Calculated properties

Within DFT (r2SCAN), N_O in low-density a-InGaZnO4 (4.75 g/cm³) (at an O site with original In–O bond lengths of 2.11, 2.14 and 2.26 Å) (remark: a learned potential made the glass; not checked against measurements, and a related check on crystals missed; one site in one model) is found to have a reaction energy of filling the O vacancy (negative if favourable) (from ½N2, charge 0 when empty and -1 when filled, Fermi level at the conduction band minimum) of 0.86 eV and a reaction energy of filling the O vacancy (negative if favourable) (from ½N2, charge +2 when empty and -1 when filled, Fermi level at the conduction band minimum) of 0.27 eV.